## trigonal AgBa2 [P-3m1]
r2SCAN meta-GGA results
a-axis lattice constant: 4.831 Å
unit cell dimension c: 7.825 Å
density: 4.017 g cm⁻³
⟨dNN⟩: 3.346 Å
minimum nearest-neighbour distance: 3.346 Å

## ThCr2Si2-type Ru2BaAs2(101) slab, 7.8 Å thick film
r2SCAN meta-GGA results
work function φ: 4.15 eV

## InAl3As3Sb [Cm]
DFT (PBEsol) results
direction-averaged hole mass mh (harmonic mean): 0.175 mₑ

## orthorhombic La3CaSe4 [Cmmm], Se-site I (next to 2 Ca and 4 La), site fraction 1/16
HSE06 hybrid DFT results
remark: doubtful: it includes the strain energy of another functional's geometry
energy of substitution: 2.19 eV